Crystal	Space group	System	Theory	Remark	Result
amorphous phase of In-Ga-Zn-O with 10:1:1 cation stoichiometry	-	O atom (bonded to 3 In and 1 Zn; to 2 In and 1 Zn without the defect; 2.65 Å from the defect) at interstitial H (charge -1; as H on metal; nearest metals Zn at 1.8 Å, In at 2.0 Å, In at 2.1 Å, Zn at 3.2 Å and In at 3.3 Å)	r2SCAN meta-GGA	not checked against measurements; a learned potential made the glass; usually not the lowest form at this charge; without the cell's charged background, about 0.2 eV higher per unit of positive charge; with the core hole its sign may differ	initial-state O 1s binding-energy shift (relative to its element's mean in the defect-free film) -0.46 eV; initial-state O 1s binding-energy shift (relative to the same atom without the defect) -0.05 eV
amorphous InGaZnO4 with a low mass density of 5.53 g cm⁻³	-	O atom (neighbours Ga at 1.86 Å (which has 4 O), Zn at 1.95 Å (4 O), In at 2.19 Å (5 O); H at 1.76 Å; 1.76 Å from the defect) with the most spin in its sphere at an O vacancy holding two H (charge +1; as two H on metals; the missing O was bonded to 2 In, 1 Ga and 1 Zn; nearest metals Ga at 1.7 Å, Zn at 2.0 Å, In at 2.6 Å, In at 2.9 Å and Ga at 3.1 Å)	LAK on r²SCAN geometries	a learned potential made the glass; the structure isn't a minimum in HSE06; this form is never the stable one in HSE06	net s spin on the atom (in its PAW sphere) 0.014 electrons; net p spin on the atom (in its PAW sphere) 0.264 electrons
bare (110) face of NiAl	-	surface Al atom (bonded to 6 Ni and 4 Al, and to B of the adsorbate; 0.1 Å above the adsorbate-free surface's top heavy atom) beside intact adsorbed BH3, coverage 1.08 per nm²	RPBE ΔSCF on r²SCAN+rVV10 geometries	its lab check passed, but had no case like this	core-level Al 2p3/2 binding-energy shift (relative to the substrate's own line) 0.19 eV
bare Ru(0001) slab	-	reaction HfCp(NMe2)3 → C11H22HfN3* + H* (by C-H scission; HfCp(NMe2)3 = (cyclopentadienyl)tris(dimethylamido)hafnium) at a full inhibitor layer of methanesulfonic acid (bound by MeSO3H → CH3SO3* + ½ H2; 5.7 per nm²), less one molecule per cell,, 1.57 nm² cell, gas at 10 Pa	transition-state theory on r²SCAN+rVV10	not checked against measurements; the inhibitors move aside, over an unknown barrier; with estimated vibrations	Arrhenius activation energy of the reaction from the adsorbed state (250 °C) 1.05 eV; log10 of the prefactor of the reaction from the adsorbed state in s⁻¹ (250 °C) 8.4; log10 of the rate constant of the reaction from the adsorbed state in s⁻¹ (250 °C) -1.8; log10 of the reaction probability per collision (250 °C) -15.1
bare Pt(111) slab	-	reaction MoO2Cl2 → MoO2Cl* + Cl* at a full inhibitor layer of 3-hexyne (bound by hexyne → C6H9* + ½ H2; 3.0 per nm²), less one molecule per cell,, 1.67 nm² cell	rev-vdW-DF2//r²SCAN+rVV10	not checked against measurements	reaction energy (from the separated reactants to the adsorbed products) -1.13 eV
substitutional nitrogen impurity (N_O) in an amorphous oxide of In and Zn in the atomic ratio 1:3	-	at an O site originally bonded to Zn at 1.93 Å, Zn at 1.96 Å, In at 2.17 Å, Zn at 2.19 Å	DD-PBE0	a learned potential made the glass; not checked against measurements, and a related check on crystals missed; one site in one model	reaction energy of filling the O vacancy (negative if favourable) (from ½N2, charge 0 when empty and -1 when filled, Fermi level at the conduction band minimum) -0.14 eV; reaction energy of filling the O vacancy (negative if favourable) (from ½N2, charge +2 when empty and -1 when filled, Fermi level at the conduction band minimum) -0.05 eV
hydroxylated m-ZrO2(-111) surface (4.5 bridging OH/nm²)	-	reaction Hf(NO3)4 → Hf(NO3)3* + NO3*, 1.33 nm² cell	r²SCAN+rVV10	this method missed its lab check on barriers; a higher saddle may lie on the way; includes a rearrangement of the surface; the adsorbed molecule has a nearly broken bond	activation barrier (from the adsorbed state) 0.86 eV
bare Mo(110) slab	-	tetrakis(dimethylamido)molybdenum adsorbed on a full inhibitor layer of aniline (bound by aniline → C6H6N* + ½ H2; 2.6 per nm²), less one molecule per cell,, 1.54 nm² cell	transition-state theory on r²SCAN+rVV10	not checked against measurements; its electronic state is in doubt; with estimated vibrations	Arrhenius activation energy of molecular desorption (250 °C) 0.90 eV; log10 of the prefactor of molecular desorption in s⁻¹ (250 °C) 18.6; log10 of the rate constant of molecular desorption in s⁻¹ (150 °C) 7.9; log10 of the rate constant of molecular desorption in s⁻¹ (250 °C) 10.0; log10 of the rate constant of molecular desorption in s⁻¹ (350 °C) 11.4
hexagonal gallium mononitride	P63mc	Te_N at the (0001) extrinsic stacking fault, charge +1	r2SCAN meta-GGA	-	Bader charge of Te (on the site nearest the fault plane) -0.65 e; distance from Te to its nearest atom (on the site nearest the fault plane) 2.419 Å; Bader charge of Te (far from the fault) -0.68 e; distance from Te to its nearest atom (far from the fault) 2.427 Å
zinc-blende aluminum monophosphide	F-43m	interstitial Si	HSE06 hybrid DFT	a lower state may be missing; a charge may not be stable; this method missed its lab check	transition level above valence band (+2/+1) 1.40 eV; transition level below conduction band (+2/+1) 0.89 eV; transition level above valence band (+1/0) 1.54 eV; transition level below conduction band (+1/0) 0.74 eV
Si-terminated C54-TiSi2(111) with one Ti atom 4.7 Å below the surface replaced by Pd	-	axes a < b < c	rev-vdW-DF2	the clean surface is partly reconstructed	height of Pd above the clean surface's top atoms -4.79 Å; displacement of Pd from the lattice site 0.10 Å; distance from Pd to the nearest Si 2.53 Å; Bader charge of Pd -0.63 e; largest displacement of a host atom 0.16 Å
greenockite (cadmium monosulfide)	-	substitutional Y on the Cd site, with the pure elements as reservoirs	rev-vdW-DF2 with HSE06 band edges	not checked against measurements	formation energy with Fermi level in mid gap -3.18 eV; most stable charge with Fermi level in mid gap 1 e
bare Cu(111)	-	Si atom (in C3H9Si; bonded to 3 C, and to 2 Cu of the surface) of the adsorbed product of the step SiMe3(NMe2) → SiMe3* + NMe2*, coverage 1.14 per nm²	PBEsol ΔSCF on r²SCAN+rVV10 geometries	its lab check passed, but had no case like this; the product may have lower forms	core-level Si 2p3/2 binding energy (from the Fermi level, calibrated to one measured line) 99.62 eV
surface vacancy on fcc Ir(331)	-	ideal cut	RPBE	not checked against measurements	formation energy (against the bulk) 0.72 eV
quartz (silicon(IV) oxide)	P3221	substitutional Se on the O site, net spin 2 μB at charge +2 and 1 μB at charge +1, in a metastable form at charge +1	r2SCAN meta-GGA	the spin is unsure; such energies were too low in their lab check	vertical emission energy if radiative (electron capture at charge +2) 4.76 eV; vertical photoionization energy (hole release from charge +2) 1.84 eV
an isolated pair of neutral Ta and Tl atoms	-	lowest electronic state found, spin-unrestricted	scalar-relativistic PBE0	unlike r2SCAN's	net number of unpaired spins (2.4 Å apart) 4
adsorbed W(CO)6 on a bare α-Al2O3 (0001) surface	-	coverage 0.73 per nm², intact	r²SCAN+rVV10	-	deformation energy of the surface 0.17 eV; deformation energy of the adsorbate 0.04 eV; interaction energy of the deformed adsorbate and surface -1.53 eV; nonlocal dispersion term of the adsorption energy -0.43 eV
amorphous phase of In-Ga-Zn-O with 2:3:1 cation stoichiometry	-	Ga atom (bonded to 5 O; 3.61 Å from the defect) at an O vacancy holding one H (charge +1; as H on metal; the missing O was bonded to 2 In and 1 Ga; nearest metals Ga at 1.7 Å, In at 2.1 Å, In at 3.3 Å, In at 3.5 Å and Ga at 3.6 Å)	HSE06 on r²SCAN geometries	such values missed their lab check; a learned potential made the glass	quadrupole coupling C_Q of ⁷¹Ga 22.1 MHz
zinc-blende Si0.5Ge0.5	-	interstitial B, an ordered alloy, net spin 0 μB at charge +1 and 1 μB at charge 0, in a metastable form at charge +1	DD-r²SCAN	one charge is never the lowest (negative U); such values missed their lab check	emission width at 0 K (hole capture at charge 0) 0.14 eV
gaseous MoO2Cl(NMe2)	-	name: chloro(dimethylamido)dioxomolybdenum	ωB97M-V//ωB97X-D3(BJ)	-	root-mean-square radius of the orbital emptied by vertical ionization 1.9 Å
P42/nmc tetragonal HfO2, Ca on 3.12% of cation sites, compensating O vacancies on 1.56% of O sites	-	stress-free, one quasi-random Hf31CaO63 cell	DFT-LDA	not checked against measurements	shortest edge of the pseudocubic cell 5.014 Å; middle edge of the pseudocubic cell 5.014 Å; longest edge of the pseudocubic cell 5.094 Å
a shorted capacitor of tetragonal (P4mm) PbTiO3 (001) between SrO-ended SrVO3(001) electrodes	-	17 cation planes thick, ending in TiO2, cubic perovskite SrVO3 strained to fit the film, abrupt single-domain model, planes counted from the interface that the polarization points away from	r²SCAN+rVV10	not checked against measurements	out-of-plane polar cation-anion offset in cation plane 13 0.23 Å; out-of-plane polar cation-anion offset in cation plane 14 0.28 Å; out-of-plane polar cation-anion offset in cation plane 15 0.20 Å; out-of-plane polar cation-anion offset in cation plane 16 0.22 Å; out-of-plane polar cation-anion offset in cation plane 17 0.12 Å
SiCl(OH)2-Cl + H3O⁺(aq) (acid hydrolysis, Si–Cl cleavage)	-	3 further explicit waters, etchant at 1 mol/L, associative path	ωB97M-V/C-PCM//B3LYP-D4	this method missed its lab check; probably too high, as the hydronium must stay beside the bond	Gibbs energy barrier at 25 °C (largest rise from the reactants or any minimum reached first) 72.2 kJ/mol; log10 of the Eyring rate per bond in s⁻¹ (25 °C, 1 mol/L of etchant) 0.1
gas-phase reaction RhCp(CO)2 + NH3 → Rh(NH2)(CO)2 + CpH	-	-	ωB97M-V//PBE0-D3(BJ)	not checked against measurements	reaction enthalpy at 298 K 188.1 kJ/mol; Gibbs energy of reaction at 298 K and 1 bar 179 kJ/mol; Gibbs energy of reaction at 500 K and 1 bar 172 kJ/mol; Gibbs energy of reaction at 700 K and 1 bar 165 kJ/mol
perovskite compound BaZrO3	-	(110) film at -2% biaxial strain, space group Imma	DFT (PBEsol)	not checked against measurements	calculated band gap 3.3 eV
cobalt-doped HfO2 in the polar Pca2_1 phase, Co on 6.25% of cation sites with compensating V_O on 3.12% of O sites	-	stress-free, one quasi-random Hf30Co2O62 cell	r²SCAN+rVV10	-	density 10.139 g/cm³; effective polar phonon frequency 307 cm-1
Ruddlesden-Popper phase Sr2TiO4 with 1 Ca substituted for Sr in a cell of 4 formula units	-	stress-free, space group Cm, the ideal Ruddlesden-Popper cell's axes a ≤ b, single domain at 0 K and fixed strain	r²SCAN+rVV10 with PBEsol's Born charges and ε∞	this method missed its lab check; the cell is polar, so this may be a frozen ferroelectric's response	permittivity between fields of ±1 MV/cm (along a) 75.2; polarization induced by 1 MV/cm (along a) 6.57 μC/cm²; energy density stored at 1 MV/cm (along a) 3.36 J/cm³
amorphous phase of In-Ga-Zn-O with 3:1:1 cation stoichiometry	-	15 O atoms (those within 4 Å of the defect) at an O vacancy holding two H (charge 0; as two H on metals; the missing O was bonded to 3 In; nearest metals In at 2.0 Å, In at 2.2 Å, In at 2.5 Å, Zn at 2.6 Å and In at 3.6 Å)	r2SCAN meta-GGA	not checked against measurements; a learned potential made the glass	mean initial-state O 1s binding-energy shift (relative to the same atoms without the defect) 0.01 eV
the reaction chain-C6* → 2 CCC* on Al/Co-terminated CoAl(110)	-	chain-C6: a chain of bare carbon atoms	harmonic transition-state theory on r²SCAN+rVV10//rev-vdW-DF2	the same calculation in rev-vdW-DF2 missed its lab check on barriers; the energy of spin polarization is rev-vdW-DF2's; the slab's lower magnetic state isn't used	log10 of the forward rate constant in s⁻¹ (200 °C) -4.2; log10 of the forward rate constant in s⁻¹ (300 °C) -1.4; log10 of the forward rate constant in s⁻¹ (400 °C) 0.5
bare (010) surface of NiSi (space group Pnma, b < a and b < c)	-	Mo atom (bonded to 5 Cl, and to 2 Si of the surface) of intact adsorbed MoCl5, coverage 0.89 per nm²	PBEsol ΔSCF on r²SCAN+rVV10 geometries	not checked against measurements; the thin slab distorts; the surface is metastable, as it has a lower form; partly dissociated, with a bond stretched by over 18%; at best metastable, as a reacted form is lower; about the mean of a spin-split line; less sure for a transition metal in a compound	core-level Mo 3d5/2 binding-energy shift (relative to Mo bonded to 6 C in gaseous hexacarbonylmolybdenum, after adding the adsorbate-free surface's work function) -1.74 eV
gaseous ZrCp(NH2)3	-	name: triamido(cyclopentadienyl)zirconium	PBE0-D3(BJ)//ωB97X-D3(BJ)	not checked against measurements; more diffuse functions might bind the anion more; the ion is at best metastable	adiabatic electron affinity -0.39 eV; anion vertical detachment energy 0.10 eV
SiH3CH3 on Si-terminated tetragonal MoSi2(112)	-	-	RPBE//rev-vdW-DF2	the same calculation in rev-vdW-DF2 missed its lab check	adsorption energy (negative if bound) 0.14 eV; formation energy (against CH4(g), SiH4(g) and H2(g)) 0.46 eV